First-principles data

We ran GGA-PBE on tetragonal BaSrHf₂O₆ in P4/mmm and found that its theoretical VBM–CBM gap is 3.71 eV. We ran GGA-PBE on tetragonal NaLaHf₂O₆ in I4̄2m and found that its theoretical VBM–CBM gap is 4.06 eV.